formula, symmetry, system, method, calculated band-gap energy [eV]
SbS2, C2/m, "sheet, 2 layers", optB88-vdW, 1.23
Mg2Si3O8, #12, "(110) surface, slab thickness = 9.4 Å", HSE06, 6.07
Mg2HfO4, #12, "(100) surface, slab thickness = 15.8 Å", HSE06, 5.58
SrCaNH, #74, -, WC, 1.34
Ba2BiSb3O8, #8, -, r2SCAN+D3(BJ), 3.35
Co2Ni3Al3, #38, -, SOGGA11, 0.00
Dy3PdIn5, #189, -, HSE06, 0.00
NaBa3SrTa3O12, R-3m, -, HSE06, 4.65
PdNiSn2, P-3m1, "(10-10) surface, 13.9 Å film", HSE06, 0.00
Sr2MgAu, P4/mmm, "(110) surface, 10.8 Å film", r2SCAN+SOC, 0.00
ScZrN2, #166, "(11-20) surface, slab thickness = 4.8 Å", HSE06, 0.00
Rb2NaMnH6, #164, "(11-20) surface, slab thickness = 5.9 Å", HISS, 2.76